Calculated properties

As4 Ge1 Te7 (P3̄m1) was studied in r2SCAN+rVV10, where its enthalpy of formation equals 0.00 eV atom⁻¹.